According to DFT-r2SCAN, CuBaF4 in Cmc2_1, no. 36 (absolute temperature 300 K) has a lattice contribution to the thermal conductivity along a within one grain of size 100 nm of 1.1 W/m·K, an intragrain lattice thermal conductivity along b for a grain size of 100 nm of 0.86 W/m·K and a lattice thermal conductivity along the c axis within a single 100 nm grain of 1.4 W/m·K.
At the r2SCAN+U level, rutile-type vanadium difluoride (absolute temperature 600 K) shows a cutoff frequency for 50% of the phonon heat transport of 102 cm^-1 and a cutoff frequency for 90% of the phonon heat transport of 223 cm^-1.
According to HSE06 + SOC, valence-band holes in hexagonal trisodium bismuthide in P6_3/mmc, no. 194 has a highest power factor normalised by the relaxation time at 300 K of 5.5 ×10¹⁰ W/(m K² s), a highest power factor normalised by the relaxation time at 600 K of 16 ×10¹⁰ W/(m K² s) and a highest power factor normalised by the relaxation time at 900 K of 29 ×10¹⁰ W/(m K² s).
According to PBEsol+U, NaEu(C2O4)(SO3)·3H2O in P-1 has a clamped-ion dielectric permittivity ε(∞) of 2.76, an ionic contribution to the dielectric constant of 3.57, an optical index n of 1.66, a refractive index anisotropy (Δn) of 0.070, a reflectance R (hν < E_g) of 0.062 and an electronic polarizability volume of 19.6 Å³ per formula unit.
At the r2SCAN+rVV10 level, InGeSe3 in P-31m, no. 162 (absolute temperature 600 K) shows a median phonon group velocity (heat-carrying modes, minimum-κ direction) of 1.4 km/s and a κ-weighted median phonon lifetime for transport along the least conductive direction of 28 ps.
According to DFT-r2SCAN, PtK2S2 in Immm, no. 71 (absolute temperature 600 K) has a median group velocity of heat-carrying phonons along the direction of highest thermal conductivity of 2.3 km/s and a median relaxation time of heat-carrying phonons along the highest-κ direction of 2.5 ps.
At the HSE06 + SOC level, electrons as charge carriers in Cu3Pt9B5 in P-62m, no. 189 shows a thermopower at 600 K for a doping level of 1e+18 cm⁻³ of -19 μV K⁻¹, a thermopower at 600 K for a doping level of 1e+19 cm⁻³ of -19 μV K⁻¹, a thermopower at 600 K for a doping level of 1e+20 cm⁻³ of -19 μV K⁻¹ and a thermopower at 600 K for a doping level of 1e+21 cm⁻³ of -16 μV K⁻¹.
At the DFT-r2SCAN level, Y2WO6 in P2/c (at 300 K) shows a cutoff frequency for 50% of the phonon heat transport of 55 cm^-1 and a cutoff frequency for 90% of the phonon heat transport of 148 cm^-1.
At the DFT-r2SCAN level, Ga7Te10 in R32, no. 155 shows an ordinary index of refraction n_o (E ⊥ c) of 2.964 and a n (E ∥ c) of 3.082.
According to DFT-r2SCAN, hexagonal lanthanum trihydroxide has a highest lattice vibrational frequency of 3799 cm^-1, a maximum ω_LO(Γ) of 3799 cm^-1, an average phonon frequency of 837 cm^-1, a Debye temperature Θ_D based on the mean phonon frequency ⟨ω⟩ of 1605 K, a largest phonon DOS gap of 3052 cm^-1 and a zero-point energy (ZPE) of 155.6 meV atom⁻¹.
According to r2SCAN + SOC, holes in MgGeSb2 in I-42d (remark: The undoped crystal's own electrons and holes change the coefficient by 10 μV/K or more up to 10¹⁸ per cm³ at 600 K and up to 10¹⁹ at 900 K, and the second set's often at heavier doping and lower temperature too. Those values hang on the gap, and on giving electrons and holes the same relaxation time. r2SCAN usually makes a gap too narrow. HSE06 gives these bands a gap of 0.87 eV) has a thermopower at 300 K for a doping level of 1e+18 cm⁻³ of 326 μV K⁻¹, a thermopower at 300 K for a doping level of 1e+19 cm⁻³ of 170 μV K⁻¹, a thermopower at 300 K for a doping level of 1e+20 cm⁻³ of 85 μV K⁻¹ and a thermopower at 300 K for a doping level of 1e+21 cm⁻³ of 26 μV K⁻¹.
At the DFT-r2SCAN level, monoclinic Cu2SiS3 (absolute temperature 300 K) shows a third-order force as a percentage of the second-order force for classical thermal displacements of 21, a % of heat-carrying phonon scattering from 4ph processes of 12 and a Wigner coherence term as a percentage of total κ_L of 3.